## ordered Sn0.5Ge0.5O2 [Cmmm, orthorhombic], biaxial ε∥ = +1%, (001) plane
GW (G0W0@PBE) results
theoretical band gap: 2.50 eV

## LiAgP2S6 [C2, monoclinic], -1.5% (010) biaxial strain, out-of-plane dimension fixed
HSE06@PBE results
theoretical band gap: 2.33 eV

## ordered Ta0.25Nb0.75N [Imm2, orthorhombic], biaxial ε∥ = +2.4%, (001) plane
DFT-PBEsol results
theoretical band gap: 0.00 eV

## AlPO4 [I-4, tetragonal]
HSE06@PBE results
theoretical band gap: 7.66 eV
lab value: AlPO4 (phase not stated): optical gap 8.1 eV

## AlBP2 [C2/m], -1% uniaxial strain along [010]
DFT (LDA) results
theoretical band gap: 0.00 eV

## Hf2ZrS3Se3 [P3m1, trigonal], +1.5% (0001) biaxial strain, out-of-plane dimension fixed
r2SCANh results
theoretical band gap: 1.21 eV

## LiSbO2 [Pmma], +2% biaxial strain in the (001) plane
DFT (LDA) results
remark: doubtful: it relaxed to a cell whose proportions differ from the given one's by over 8%
theoretical band gap: 0.93 eV

## intermetallic Ni3AgCuIn [P-6m2, hexagonal], at p = 10 GPa
DFT (r2SCAN) results
theoretical band gap: 0.00 eV

## In8AsPSb6 [Imm2, orthorhombic], uniaxial [100] strain of +1.5%, laterally clamped
DFT-PBE results
remark: doubtful: the gap is so narrow that the bands may be crossed or inverted
theoretical band gap: 0.02 eV

## TaSi5C3Ge3 [Pm]
WC results
theoretical band gap: 0.00 eV

## BaSrGa4Te8 (barium strontium gallium telluride) [C2, monoclinic], uniaxial [001] strain of +1.5%, laterally clamped
DFT (LDA) results
theoretical band gap: 0.16 eV

## LaHg3 [Pm-3m]
DFT-PBEsol results
theoretical band gap: 0.00 eV